[MACE-MPA-0 (machine-learned potential)] monoclinic K2Se5 (dipotassium pentaselenide) (C2/m, no. 12): ΔEf = -0.58 eV atom⁻¹
[MACE-MPA-0 (machine-learned potential)] rhombohedral GdOH (R-3m, no. 166): cell volume per atom = 13.3 Å3/atom
[PBEsol+DMFT] tetragonal MnIrCoAl (P4/nmm, no. 129), +2.4% strain applied along the [001] axis: largest persistent d-electron local moment in the paramagnet = 3.479 μ_B, largest instantaneous d-shell magnetic moment = 3.661 μ_B
[HSE06] orthorhombic calcium difluoride: theoretical energy band gap = 9.86 eV; vs experiment: CaF2 (Fm-3m): band gap = 12.0 eV (approximate value)
[GLLB-SC] HfS2I2 (P-1), on the lattice of HfSe2I2: theoretical direct band gap = 2.596 eV
[r2SCAN+D3(BJ)] 3R-niobium(IV) sulfide (R3m, no. 160), +1% strain applied along the [11-20] axis: average electron speed at the Fermi level = 2.175 10⁵ m/s, strain energy = 0.889 meV/atom, σ_uniaxial (tensile > 0) = 1.546 GPa
[TPSS] cubic Ti3GaC (Pm-3m, no. 221): ΔEf = -0.69 eV atom⁻¹
[GW (G0W0@PBEsol)] β-cobalt metal, moments aligned ↑↑↓↓: N(E) within ~0.4 eV of EF = 2.323 states/eV per atom